Calculated properties

Formula, Space group, System, Theory, Remark, Result
Cr3MoV4, Pmmm, "Mn substituting for Cr (Mn_Cr) (14-fold site), 1 in 12", HSE, -, density of states within about 0.4 eV of the Fermi level 0.656 states/eV per atom
SrMgZnGe2, F222, -, PET-OMAD-S (machine-learned potential), -, volume 21.2 Å³/atom
Pd3RhAs8, R-3, "Pt substituting for Pd (Pt_Pd), 1 in 6", SevenNet-0 (machine-learned potential), -, substitution energy -0.57 eV
Te2As2Se, R-3m, -, rVV10, -, volume 27.8 Å³/atom
InAgMg14, P4/mmm, "neutral vacancy on the Mg sublattice (V_Mg) (site 5 of 5), 32-atom cell, from the pure elements", HSE, doubtful: it includes the strain energy of another functional's geometry, defect formation energy 0.79 eV
Ga2AlFe9, P-3m1, -, mBEEF, -, density of states within about 0.4 eV of the Fermi level 0.468 states/eV per atom; spin polarisation near the Fermi level -47.53 %; largest spin moment on one atom 2.502 μB
Rh2Pt5, C2/m, "(001) surface, 12.2 Å film", OFR2, doubtful: it includes the strain energy of another functional's geometry, surface energy 2.31 J/m2
AuPtTi, P4/nmm, "(110) facet, 9.5 Å film", r²SCAN, -, work function 4.74 eV
Ga2Ru3V3, R3m, -, GGA-PBEsol, -, bulk modulus 242 GPa
Hf6Sb2As, -, "(10-10)-oriented slab, about 13 Å thick (on the ordered crystal's own axes), with Nb for the outermost Hf", MGGAC, -, computed band gap 0.00 eV
Al4InPSb4, I-4, "(100) facet, 9.6 Å film", TASK, -, ionization energy 5.04 eV
Sn7Y3, Cmmm, "neutral vacancy on the Sn sublattice (V_Sn) (site 2 of 4), 30-atom cell", GGA-PBEsol, -, density of states within about 0.4 eV of the Fermi level 0.459 states/eV per atom
chalcopyrite silver indium diselenide, I-42d, "Re substituting for Ag (Re_Ag), 1 in 10", r²SCAN+D3(BJ), "doubtful: the moment doesn't fit the electron count, so bands are partly filled on this k-mesh", net spin moment of the cell 1.75 μB; largest spin moment on one atom 0.840 μB
thallium(I) orthophosphate, P63, "As substituting for P (As_P), 1 in 4", HSE, -, computed widest gap near the Fermi level 3.420 eV; computed gap between filled and empty levels 3.420 eV
AlRuSr2O6, Fm-3m, "Na substituting for Sr (Na_Sr), 1 in 8", r²SCAN, not the ground state, lattice constant a 7.679 Å; mean distance from the doped site to its 12 nearest neighbours 2.734 Å; change in volume per atom -1.058 %
MoTiCN, P3, "neutral vacancy on the N sublattice (V_N), 36-atom cell", r²SCAN, -, mean outward shift of the defect site's first shell of neighbours 0.029 Å; largest shift of a host atom 0.091 Å
Mo2KO2Cl7, C2/c, "S substituting for Cl (S_Cl) (site 4 of 4), 1 in 14", WC, doubtful, computed widest gap near the Fermi level 1.043 eV
AuRbCsP, P21/m, -, HSE, -, computed widest gap near the Fermi level 1.357 eV; computed gap between filled and empty levels 1.357 eV
Al2Pt2MgCa, P-3m1, "(10-10) facet, 11.4 Å film", GGA-PBEsol, -, work function 4.41 eV
lanthanum(III) oxide, R-3c, "(0001) facet, 5.1 Å film", r²SCAN+D4, -, ionization energy 3.52 eV
Y3Ge2Si2, C2/m, -, r²SCAN, -, lattice constant a 10.64 Å; lattice constant b 4.151 Å; lattice constant c 7.448 Å; density 5.229 g/cm³; mean distance to the nearest neighbour 2.643 Å; β of the conventional cell 115.3 °
ZnHgO2, I-42d, -, PBEsol+D3(BJ), -, volume 14.0 Å³/atom
Ge11Si, R3, "neutral vacancy on the Ge sublattice (V_Ge) (site 4 of 7), 48-atom cell, Si-rich", GGA-PBEsol, -, defect formation energy 2.27 eV
Hg3Cd3MgTe7, Cm, "neutral Te-on-Hg antisite (Te_Hg) (site 3 of 3), 42-atom cell, from the pure elements", MACE-MPA-0 (machine-learned potential), -, defect formation energy 1.17 eV
Ti4C3O, Cmmm, "B substituting for C (B_C) (site 2 of 2), 1 in 12", PBEsol+DMFT, -, largest lasting moment of a d shell in the paramagnet 0.062 μB; largest instantaneous moment of a d shell 1.505 μB
CoNi5, P4/mmm, "(101) surface, 9.5 Å film", CHGNet 0.3.0 (machine-learned potential), -, surface energy 1.96 J/m2
Al3Zn4La2Si, C222, "Au substituting for Zn (Au_Zn) (site 2 of 3), 1 in 12", GGA-PBEsol, -, substitution energy -0.90 eV
Ga7Zn5La, C2, "neutral vacancy on the Ga sublattice (V_Ga) (next to 5 Ga, 2 La and 5 Zn), 26-atom cell, from the pure elements", r²SCAN+rVV10, doubtful, defect formation energy -0.13 eV
Cs2SeS2, Cmc21, "neutral Cs self-interstitial (Cs_i), 40-atom cell", r²SCAN, -, largest shift of a host atom 1.722 Å
MoTiW2Si4, Pmm2, "As substituting for Si (As_Si) (next to 4 Mo, 6 Si and 2 W), 1 in 16", rev-vdW-DF2, -, density of states within about 0.4 eV of the Fermi level 0.515 states/eV per atom
Rb2K4SbBi, P-6m2, "Sr substituting for Rb (Sr_Rb) (next to 3 Bi and 6 K), 12.5% Sr", HSE, doubtful, net spin moment of the cell 1 μB
BiInS2, C2/m, -, SevenNet-l3i5 (machine-learned potential), -, lowest optical phonon at the zone centre (negative if imaginary) 22.78 cm⁻¹